Computed values

| Compound | Space group | Case | Method | Result |
|---|---|---|---|---|
| ZrV2O6 | Cm | - | r2SCAN+U | hull distance 63 meV/atom; density 4.72 g/cm³ |
| alpha-BaSn(PO4)2 | - | (001) surface plane, terminated by half a plane of Ba over O | DFT (r2SCAN) | E − E_VBM of occupied surface states 0.29 eV; mean in-plane tensile surface stress -0.8 N/m |